Task: estimate the r2SCAN + SOC result for Ga$_2$RaBr$_6$ (#146).
Answer: r2SCAN gap with the coupling 3.59 eV

Q: What does r2SCAN + SOC give for InRa$_2$SbO$_6$ (#225)?
A: The r2SCAN gap with the coupling is 1.23 eV.

Task: estimate the r2SCAN + SOC result for ZrPbRb$_2$Se$_4$ (#10).
Answer: r2SCAN gap with the coupling 0.59 eV

Task: estimate the r2SCAN + SOC result for C14H18BrClN2 (P-1).
Answer: r2SCAN gap with the coupling 3.73 eV

Task: estimate the r2SCAN + SOC result for C$_{14}$H$_{24}$Br$_3$CoN$_4$ (#2).
Answer: r2SCAN gap with the coupling 1.63 eV

Q: What does r2SCAN + SOC give for InBa$_{11}$As$_9$ (#45)?
A: The r2SCAN gap with the coupling is 1.18 eV.

Task: estimate the r2SCAN + SOC result for RhTlF$_4$ (#15).
Answer: r2SCAN gap with the coupling 1.14 eV

Task: estimate the r2SCAN + SOC result for N$_8$H$_{22}$P$_6$O$_{18}$ (#2).
Answer: r2SCAN gap with the coupling 5.80 eV